Simulation summary

DD-r2SCAN predicts that the (V_Si–V_C) defect complex in 4H-silicon carbide in P63mc, hexagonal (hexagonal (h) Si site and quasicubic (k) C site, spin moment 2 μB (q = 0) and 1 μB (q = -1), metastable at q = -1) (remark: the spin is unsure; such barriers missed their lab check, and real ones can be far lower) has a Marcus barrier height for electron trapping at the defect with charge 0 of 0.67 eV and a Marcus hole-capture barrier, q = -1 of 2.28 eV. DFT (r2SCAN) predicts that interstitial Ir in monoclinic HfO2 in P21/c (net spin 0 μB at charge +3 and 1 μB at charge +2) (remark: a lower electronic state was found; such barriers missed their lab check, and real ones can be far lower) has a Marcus barrier height for electron trapping at the defect with charge +3 of 0.27 eV. hybrid DFT (HSE06) gives the point defect N_Si in β-silicon nitride in P63/m, hexagonal (spin magnetic moments of 1 and 0 μB in charge states +2 and +1, respectively) (remark: a lower electronic state was found; other motions may carry the capture; one vibration describes it poorly; from an extrapolated curve; such barriers missed their lab check, and real ones can be far lower) a Marcus barrier height for electron trapping at the defect with charge +2 of 1.84 eV. hybrid DFT (HSE06) gives N on Si's site next to a vacancy of Si in diamond cubic Si in Fd-3m (net spin 0 μB at charge +1 and 1 μB at charge 0) (remark: such barriers missed their lab check, and real ones can be far lower) a Marcus hole-capture barrier, q = 0 of 0.00 eV. DFT (r2SCAN) gives the point defect Fe_Al in α-alumina in R-3c, rhombohedral (M_tot = 4 μ_B at q = +1, M_tot = 5 μ_B at q = 0, metastable state at q = +1) (remark: the carrier changes its orbital on the way; such barriers missed their lab check, and real ones can be far lower) a Marcus hole-capture barrier, q = 0 of 0.01 eV. DFT (r2SCAN) predicts that the (V_O–V_In) defect complex in IGZO in P2/m, monoclinic (ordered cation sublattice, sites In(6 O, d̄ = 2.19 Å) and O(3 In + 1 Zn, d̄ = 2.12 Å), M = 1 μB at q = 0 and 0 μB at q = -1) (remark: from an extrapolated curve; such barriers missed their lab check, and real ones can be far lower) has a Marcus barrier height for electron trapping at the defect with charge 0 of 0.42 eV, a classical activation energy for hole capture at charge -1, from the CC diagram of 0.02 eV and a Marcus hole-capture barrier, q = -1 of 0.02 eV. HISS predicts that Os on Si's site in alpha-quartz SiO2 in P3221 (net spin 0 μB at charge 0 and 1 μB at charge -1, in a metastable form at charge -1) (remark: the spin is unsure; a lower electronic state was found; the carrier changes its orbital on the way; a real capture probably passes through an excited state; such barriers missed their lab check, and real ones can be far lower) has a Marcus barrier height for electron trapping at the defect with charge 0 of 0.22 eV and a Marcus hole-capture barrier, q = -1 of 2.11 eV. HISS gives the (V_Ga–Mn_Ga) defect complex in alpha-gallium nitride (spin magnetic moments of 2 and 3 μB in charge states -1 and -2, respectively) (remark: the spin is unsure; may be a broken-symmetry spin state; such barriers missed their lab check, and real ones can be far lower) a Marcus barrier height for electron trapping at the defect with charge -1 of 0.40 eV and a Marcus hole-capture barrier, q = -2 of 0.83 eV. hybrid DFT (HSE06) predicts that the point defect Hg_Si in zinc-blende SiGe in F-43m, cubic (chemically ordered alloy, total spin moment of 2 μ_B in the 0 charge state and 1 μ_B in the -1 charge state) (remark: the spin is unsure; the carrier changes its orbital on the way; such barriers missed their lab check, and real ones can be far lower) has a Marcus barrier height for electron trapping at the defect with charge 0 of 1.11 eV. HISS predicts that Ir on Ge's site in diamond-cubic Ge in Fd-3m (net spin 1 μB at charge 0 and 0 μB at charge -1) (remark: the spin is unsure; such barriers missed their lab check, and real ones can be far lower) has a Marcus barrier height for electron trapping at the defect with charge 0 of 0.07 eV and a Marcus hole-capture barrier, q = -1 of 0.24 eV. hybrid DFT (HSE06) gives the point defect Ge_Zr in monoclinic zirconia in P21/c, monoclinic (spin magnetic moments of 0 and 1 μB in charge states 0 and -1, respectively) (remark: one charge is never the lowest (negative U); the host also self-traps holes; from an extrapolated curve; such barriers missed their lab check, and real ones can be far lower) a Marcus hole-capture barrier, q = -1 of 0.68 eV. HISS gives the (V_O–V_O) defect complex in β-gallium oxide in C2/m, monoclinic (on O bonded to 3 Ga at 1.87 Å on average and O bonded to 3 Ga at 1.87 Å on average, magnetization 1 μB per cell at charge +1 and 0 μB per cell at charge 0, not the lowest-energy form at charge +1) (remark: one charge is never the lowest (negative U); the host also self-traps holes; such barriers missed their lab check, and real ones can be far lower) a Marcus hole-capture barrier, q = 0 of 0.21 eV. hybrid DFT (HSE06) predicts that the point defect Co_Hf in HZO in Pc, monoclinic (M_tot = 2 μ_B at q = +1, M_tot = 3 μ_B at q = 0, metastable state at q = 0) (remark: the same atoms are lower as another defect; the carrier changes its orbital on the way; a real capture probably passes through an excited state; such barriers missed their lab check, and real ones can be far lower) has a Marcus barrier height for electron trapping at the defect with charge +1 of 2.37 eV.